First-principles data

[transition-state theory on rev-vdW-DF2//r²SCAN+rVV10] SiOCH, modeled as methylated amorphous SiO2 with 2.8 Si-CH3 and 1.4 OH per nm², bis(ethylcyclopentadienyl)ruthenium adsorbed on a full inhibitor layer of 1,3-dimethylimidazol-2-ylidene (bound by IMe + H* → C5H9N2*; 0.7 per nm²), 1.45 nm² cell (remark: not checked against measurements; one patch of a glass that a learned potential made; the slab may have a lower form; with estimated vibrations): activation energy of non-dissociative desorption at 250 °C (Arrhenius) = 0.73 eV, 150 °C rate constant for desorption as the intact molecule, as log10(k/s⁻¹) = 9.5, 250 °C rate constant for desorption as the intact molecule, as log10(k/s⁻¹) = 11.2, 350 °C rate constant for desorption as the intact molecule, as log10(k/s⁻¹) = 12.3